DFT results

At the r²SCAN-D4/SMD//B3LYP-D4 with 12 explicit outer waters level, the aqueous half-reaction [WOF(OH)3]⁻ + H2O + e⁻ ⇌ [WF(OH)5]²⁻ (remark: the method's mean absolute error on like measurements is 0.30 V) shows a standard reduction potential vs SHE of -1.53 V.